First-principles data

When Cr3Si (Pm-3n) is measured, the formation enthalpy is -33.7 kcal/mol (298 K). DFT-PBE gives cubic trichromium silicide (Cr<sub>3</sub>Si) [Fm-3m, #225] (remark: doubtful) a formation energy of -0.16 eV/atom.
DFT-HSE06 predicts that rhombohedral lithium niobium bismuth oxide (Li<sub>2</sub>NbBiO<sub>6</sub>) [R3, #146] (+2% (0001) biaxial strain) has a calculated smallest direct gap of 0.330 eV.
DFT-PBEsol predicts that Na2Ni2CS [P4mm] (+1% biaxial strain in the (001) plane) has a strain normal to the (001) plane of -1.242 %.
HSE06@PBE predicts that tetragonal Cd<sub>2</sub>STe [P-4m2, #115] (+1% (110) biaxial strain) has a calculated smallest direct gap of 1.075 eV.